HgCrAsO6 [P312] by r2SCAN+U => saturation magnetic polarisation Js 0.11 T, spin polarisation at the Fermi level 100 %
CuCr3(PO4)4 [Pm] by r2SCAN+U => saturation magnetic polarisation Js 0.40 T
Ca₂ZnPtO₆ [P2₁/c, #14] by r2SCAN => saturation magnetic polarisation Js 0.20 T, spin polarisation at the Fermi level -88 %
PuPd [Pnma, #62] by r2SCAN => saturation magnetic polarisation Js 1.39 T, spin polarisation at the Fermi level 53 %